First-principles data

* sulfur at the Σ13 (510)[001] symmetric tilt boundary of body-centered cubic Mo, solute concentration at the boundary of 1 atom/0.76 nm²: RPBE (remark: the same calculation in r2SCAN missed its lab check) segregation energy at the preferred site with respect to the substitutional position in bulk Mo (negative = exothermic) -2.63 eV